Simulation summary

Calculations on delta-AuSn (P63/mmc) with r²SCAN+SOC + Boltzmann transport (remark: the same calculation in r2SCAN missed its lab check) yield an electron mean free path λ along a at 295 K, from the ρλ product and the phonon-limited resistivity of 9.27 nm, a c-axis electron mean free path at 295 K, ρλ/ρ_ph of 8.12 nm, a current-weighted average electronic mean free path in the a direction at 295 K of 9.41 nm and a current-weighted average electronic mean free path in the c direction at 295 K of 9.26 nm.
Calculations on Cu2As (P4/nmm) with RPBE + Boltzmann transport (remark: the same calculation in r2SCAN missed its lab check) yield an electron mean free path λ along a at 295 K, from the ρλ product and the phonon-limited resistivity of 6.16 nm, a c-axis electron mean free path at 295 K, ρλ/ρ_ph of 6.26 nm, a current-weighted average electronic mean free path in the a direction at 295 K of 6.53 nm and a current-weighted average electronic mean free path in the c direction at 295 K of 6.38 nm.
Calculations on Ca2MgPt2 (Immm) with RPBE + Boltzmann transport (remark: the same calculation in r2SCAN missed its lab check) yield an electron mean free path λ along a at 295 K, from the ρλ product and the phonon-limited resistivity of 17.0 nm, an electron mean free path in the b direction at 295 K, as the ρλ product over the electron-phonon resistivity of 16.6 nm, a c-axis electron mean free path at 295 K, ρλ/ρ_ph of 17.0 nm, a current-weighted average electronic mean free path in the a direction at 295 K of 18.1 nm, a λ_e along b (current-weighted, T = 295 K) of 18.3 nm and a current-weighted average electronic mean free path in the c direction at 295 K of 18.9 nm.
With RPBE + Boltzmann transport, we obtain for LiIrGa2 (Fm-3m) (remark: the same calculation in r2SCAN missed its lab check) an EMFP at 295 K (ρλ product / phonon-limited resistivity) of 4.15 nm and a current-weighted electron mean free path at 295 K of 4.60 nm.
Calculations on Li2AgIn (F-43m) with r²SCAN+SOC + Boltzmann transport (remark: the same calculation in r2SCAN missed its lab check) yield an EMFP at 295 K (ρλ product / phonon-limited resistivity) of 12.3 nm and a current-weighted electron mean free path at 295 K of 12.8 nm.
Calculations on Rh2As (Fm-3m) with RPBE + Boltzmann transport (remark: the same calculation in r2SCAN missed its lab check) yield an EMFP at 295 K (ρλ product / phonon-limited resistivity) of 21.2 nm and a current-weighted electron mean free path at 295 K of 21.5 nm.
Calculations on Mg2Cu (Fddd) (lattice parameters ordered a < b < c) with RPBE + Boltzmann transport (remark: the same calculation in r2SCAN missed its lab check) yield an electron mean free path λ along a at 295 K, from the ρλ product and the phonon-limited resistivity of 22.0 nm, an electron mean free path in the b direction at 295 K, as the ρλ product over the electron-phonon resistivity of 20.4 nm, a c-axis electron mean free path at 295 K, ρλ/ρ_ph of 21.7 nm, a current-weighted average electronic mean free path in the a direction at 295 K of 23.3 nm, a λ_e along b (current-weighted, T = 295 K) of 21.8 nm and a current-weighted average electronic mean free path in the c direction at 295 K of 23.5 nm.
Calculations on YRh2Si2 (I4/mmm) with r²SCAN + Boltzmann transport (remark: this method missed its lab check) yield an electron mean free path λ along a at 295 K, from the ρλ product and the phonon-limited resistivity of 7.51 nm, a c-axis electron mean free path at 295 K, ρλ/ρ_ph of 9.50 nm, a current-weighted average electronic mean free path in the a direction at 295 K of 9.40 nm and a current-weighted average electronic mean free path in the c direction at 295 K of 10.3 nm.
With RPBE + Boltzmann transport, we obtain for B2 CuBe (remark: the same calculation in r2SCAN missed its lab check) an EMFP at 295 K (ρλ product / phonon-limited resistivity) of 14.9 nm and a current-weighted electron mean free path at 295 K of 15.4 nm.
With PBEsol + Boltzmann transport, we obtain for MgNiGe (Pnma) (remark: the same calculation in r2SCAN missed its lab check) an electron mean free path λ along a at 295 K, from the ρλ product and the phonon-limited resistivity of 7.13 nm, an electron mean free path in the b direction at 295 K, as the ρλ product over the electron-phonon resistivity of 8.13 nm, a c-axis electron mean free path at 295 K, ρλ/ρ_ph of 9.29 nm, a current-weighted average electronic mean free path in the a direction at 295 K of 8.65 nm, a λ_e along b (current-weighted, T = 295 K) of 9.57 nm and a current-weighted average electronic mean free path in the c direction at 295 K of 11.3 nm.
With RPBE + Boltzmann transport, we obtain for LiPt (P-6m2) (remark: the same calculation in r2SCAN missed its lab check) an electron mean free path λ along a at 295 K, from the ρλ product and the phonon-limited resistivity of 20.5 nm, a c-axis electron mean free path at 295 K, ρλ/ρ_ph of 28.0 nm, a current-weighted average electronic mean free path in the a direction at 295 K of 21.8 nm and a current-weighted average electronic mean free path in the c direction at 295 K of 28.9 nm.
Calculations on CrB-type VB with PBEsol + Boltzmann transport (remark: the same calculation in r2SCAN missed its lab check) yield an electron mean free path λ along a at 295 K, from the ρλ product and the phonon-limited resistivity of 14.6 nm, an electron mean free path in the b direction at 295 K, as the ρλ product over the electron-phonon resistivity of 14.6 nm, a c-axis electron mean free path at 295 K, ρλ/ρ_ph of 14.3 nm, a current-weighted average electronic mean free path in the a direction at 295 K of 16.1 nm, a λ_e along b (current-weighted, T = 295 K) of 15.9 nm and a current-weighted average electronic mean free path in the c direction at 295 K of 15.5 nm.